First-principles data

Formula	Space group	Theory	Result
C₂₁H₁₅NO₃	No. 2	r2SCAN+rVV10	energy above the convex hull 198 meV/atom; cohesive energy per atom 5.39 eV atom⁻¹; mass per unit volume 1.48 g/cc
Ir₄Sc₄Y₃	No. 71	r2SCAN meta-GGA	⟨ε_2^inter⟩ (800–2500 nm) 35
orthorhombic GaLaO₃	-	r2SCAN meta-GGA	a-axis electron effective mass 0.40 m_0; electron effective mass along the b axis 0.49 m_0; m_e* along c 0.58 m_0
NbTa₉O₂₅	No. 82	r2SCAN shifted to the HSE06 gap	ordinary refractive index at 589 nm 2.16; refractive index n_c at 589 nm 2.09